Q: What does r2SCAN on r2SCAN+rVV10 geometries give for a Cl atom (bonded to Al of the surface) of reacted Cl2 (split into Cl (on Al) and Cl (on N)) on clean AlN(10-10) surface (θ = 1.08 nm⁻²) (remark: other products may be lower)?
A: The Bader charge on Cl in the ground state is -0.82 e, the final-state Bader charge of Cl, including the core-hole charge is 0.01 e and the core-hole-induced increase in the adsorbate's Bader electron count (overestimates CT) is 0.16.

Q: What does r2SCAN on r2SCAN+rVV10 geometries give for a Cl atom (in Cl5W; bonded to W; Cl-W 2.27 Å; one of 3 alike) of reacted WCl6 (split into Cl5W (on Hf and O) and Cl (on Hf)) on amorphous HfO2 with 6.7 OH per nm² (coverage 0.84 per nm²) (remark: one small patch, and a learned potential made the glass; other products may be lower)?
A: The Bader charge on Cl in the ground state is -0.42 e and the difference between the highest and lowest initial-state Cl 2p3/2 shifts of like atoms is 0.71 eV.

Task: estimate the r2SCAN meta-GGA result for a pair made of a Cl-for-O substitution and a Ca-for-Ga substitution in β-Ga2O3 (C2/m, no. 12) (charge 0, on the Ga site with 6 O at 1.94 to 2.07 Å and the O site with 3 Ga at 1.84 to 1.94 Å, atom: Cl with 2 Ga at 2.24 to 2.39 Å, 1 Ca at 2.55 Å and 3 O at 2.74 to 2.85 Å, part of the defect).
Answer: ground-state Bader charge of Cl -0.66 e

Task: estimate the r2SCAN on r2SCAN+rVV10 geometries result for a Cl atom (bonded to Ta) of intact adsorbed TaCl5 on clean MgO(100) surface (θ = 0.71 nm⁻²) (remark: a bond of the surface opens).
Answer: Bader charge on Cl in the ground state -0.56 e, final-state Bader charge of Cl, including the core-hole charge 0.09 e and core-hole-induced increase in the adsorbate's Bader electron count (overestimates CT) 0.26

Task: estimate the r2SCAN on r2SCAN+rVV10 geometries result for a Cl atom (bonded to Ta of the surface) of reacted SiH3Cl (split into SiH2 (on N and Ta), H (on Ta) and Cl (on Ta)) on bare cubic TaN(100), distorted (coverage 0.65 per nm²) (remark: the thin slab distorts; the surface is metastable, as it has a lower form; other products may be lower).
Answer: Bader charge on Cl in the ground state -0.66 e, final-state Bader charge of Cl, including the core-hole charge -0.01 e and core-hole-induced increase in the adsorbate's Bader electron count (overestimates CT) 0.42

Q: What does r2SCAN on r2SCAN+rVV10 geometries give for a Cl atom (in Cl3Ti; bonded to Ti; one of 3 alike) of the adsorbed product of the step O-H* + TiCl4 → O-TiCl3* + HCl on OH/H-terminated Ge(100)-(2×1) (one of each per dimer, all OH on the same side of the dimer row) (θ = 0.78 nm⁻²) (remark: the product may have lower forms)?
A: The Bader charge on Cl in the ground state is -0.55 e, the final-state Bader charge of Cl, including the core-hole charge is 0.08 e, the core-hole-induced increase in the adsorbate's Bader electron count (overestimates CT) is 0.22 and the difference between the highest and lowest initial-state Cl 2p3/2 shifts of like atoms is 0.31 eV.

Task: estimate the r2SCAN on r2SCAN+rVV10 geometries result for a Cl atom (in Cl4W; bonded to W, and to Co of the surface; one of 2 alike) of reacted WCl6 (split into Cl4W (on Co) and 2 × Cl (on Co)) on pristine Co(0001) (θ = 1.19 nm⁻²) (remark: other products may be lower).
Answer: Bader charge on Cl in the ground state -0.54 e, final-state Bader charge of Cl, including the core-hole charge -0.01 e and core-hole-induced increase in the adsorbate's Bader electron count (overestimates CT) 0.82

Task: estimate the r2SCAN on r2SCAN+rVV10 geometries result for a Cl atom (bonded to Hf, and to Ti of the surface; one of 2 alike) of intact adsorbed HfCp2Cl2 on clean TiN(100) surface (θ = 0.86 nm⁻²).
Answer: Bader charge on Cl in the ground state -0.72 e, final-state Bader charge of Cl, including the core-hole charge -0.07 e and core-hole-induced increase in the adsorbate's Bader electron count (overestimates CT) 0.75

Task: estimate the r2SCAN on r2SCAN+rVV10 geometries result for a Cl atom (bonded to Cl, and to O and Zr of the surface) of intact adsorbed Cl2 on hydroxylated m-ZrO2(-111) at a bridging OH coverage of 4.5 nm⁻² (θ = 0.75 nm⁻²) (remark: at best metastable, as a reacted form is lower; a bond of the surface opens).
Answer: Bader charge on Cl in the ground state 0.03 e

Task: estimate the r2SCAN on r2SCAN+rVV10 geometries result for a Cl atom (in Cl2OS; bonded to S; Cl-S 2.06 Å) of reacted SOCl2 (turned into CH3Cl2OS (with CH3 from the slab, on Si)) on TMS-functionalized α-cristobalite SiO2(101) with 2.4 O-TMS and 2.4 OH per nm² (θ = 0.61 nm⁻²) (remark: one of several forms of this termination; other products may be lower).
Answer: Bader charge on Cl in the ground state -0.21 e

Task: estimate the r2SCAN on r2SCAN+rVV10 geometries result for a Cl atom (in Cl4Si2; bonded to Si; one of 3 alike) of reacted Si2Cl6 (split into Cl4Si2 (on Cu and O) and 2 × Cl (on Cu)) on clean Cu2O(111) surface (θ = 0.81 nm⁻²) (remark: another termination may be more stable; the surface is metastable, as it has a lower form; other products may be lower).
Answer: Bader charge on Cl in the ground state -0.73 e, final-state Bader charge of Cl, including the core-hole charge 0.01 e, core-hole-induced increase in the adsorbate's Bader electron count (overestimates CT) 0.25 and difference between the highest and lowest initial-state Cl 2p3/2 shifts of like atoms 0.29 eV

Task: estimate the r2SCAN on r2SCAN+rVV10 geometries result for a Cl atom (bonded to Ga; one of 2 alike) of intact adsorbed GaCl3 on Ru(0001), with a quarter layer of O in hcp hollows (2×2) (coverage 0.99 per nm²) (remark: at best metastable, as a reacted form is lower).
Answer: Bader charge on Cl in the ground state -0.56 e, final-state Bader charge of Cl, including the core-hole charge 0.09 e and core-hole-induced increase in the adsorbate's Bader electron count (overestimates CT) 0.41

Q: What does r2SCAN on r2SCAN+rVV10 geometries give for a Cl atom (in Cl3Si; bonded to Si; Cl-Si 2.10 Å) of reacted SiCl4 (split into Cl3Si (on O) and Cl (on In)) on bare (111) surface of cubic bixbyite In2O3 (θ = 0.56 nm⁻²) (remark: other products may be lower)?
A: The Bader charge on Cl in the ground state is -0.75 e, the final-state Bader charge of Cl, including the core-hole charge is -0.01 e and the core-hole-induced increase in the adsorbate's Bader electron count (overestimates CT) is 0.15.

Task: estimate the r2SCAN meta-GGA result for one chlorine atom introduced into the amorphous Al60Ti40 structure (in one cell, at the most stable site, with nearby atoms Ti 2.31, Ti 2.36, Ti 2.40, Ti 2.43, Al 2.57 Å away) (remark: a most stable site has a host atom moved to another place, and a lower one may have been missed; a learned potential made the glass).
Answer: Bader atomic charge q(Cl) -1.10 e, est. partial vol. of Cl 16.6 Å3, cell magnetic moment with Cl minus without Cl 1.11 μ_B and largest displacement of any host atom (here Ti) 4.51 angstrom

Task: estimate the r2SCAN on r2SCAN+rVV10 geometries result for a Cl atom (bonded to As of the surface) of reacted Cl2 (split into Cl (on In) and Cl (on As)) on clean In0.5Ga0.5As(110) surface (θ = 0.69 nm⁻²) (remark: the alloy is an ordered stand-in; other products may be lower).
Answer: Bader charge on Cl in the ground state -0.49 e, final-state Bader charge of Cl, including the core-hole charge 0.08 e and core-hole-induced increase in the adsorbate's Bader electron count (overestimates CT) 0.40